DFT results

| Compound | Symmetry | Case | Method | Electron affinity [eV] |
|---|---|---|---|---|
| (11-20)-oriented CuPt-ordered GaP0.5As0.5 surface | - | 3.9 Å film | LDA | 3.8 |
| (001)-oriented MgHf2O5 surface | Cmcm, no. 63 | 15.5 Å film | PBEsol | 1.8 |